First-principles data

- bare Ru(0001), surface Ru atom (bonded to H and 9 Ru; level with the adsorbate-free surface's top heavy atom; one of 2 alike) beside the adsorbed product of the step Cu(acac)2 → Cu(acac)* + acac*, coverage 0.99 per nm²: PBEsol ΔSCF on r2SCAN+rVV10 geometries (remark: its lab check passed, but had no case like this; the product may have lower forms) Ru 3d5/2 binding energy (referenced to the Fermi level, calibrated to one measured line) 279.68 eV, ruthenium 3d5/2 core-electron binding energy shift (ΔCEBE) from the same level in the substrate -0.31 eV
- bare RuAl(110), surface Ru atom (bonded to 6 Al and 4 Ru, and to F of the adsorbate; level with the adsorbate-free surface's top heavy atom) beside intact adsorbed MoF6, coverage 1.00 per nm²: r2SCAN ΔSCF on r2SCAN+rVV10 geometries (remark: its lab check passed, but had no case like this; partly dissociated, with a bond stretched by over 18%; its calibration, in a metal, may not carry over; at best metastable, as a reacted form is lower) Ru 3d5/2 binding energy (referenced to the Fermi level, calibrated to one measured line) 278.61 eV